PET-OMat-S (machine-learned potential) gives BaSrTi2O6 (BST50) in P4/mmm (ordered P4/mmm structure with 67% unlike-atom pairs) a volume of 13 Å³/atom.